{"formula": "charge-compensated Ba-doped tetragonal HfO2 (P42/nmc) with Ba on 3.12% of cation sites and vacancies on 1.56% of O sites", "case": "clamped to the polar phase's (001) plane at -1% biaxial strain, in its own lowest orientation, one quasi-random Hf31BaO63 cell", "xc": "r2SCAN+rVV10", "remark": "the tetragonal cell is distorted, and is tetragonal only on average", "mean Bader charge of Ba [e]": 1.54, "mean Bader charge of Hf [e]": 2.73, "mean Bader charge of O [e]": -1.37}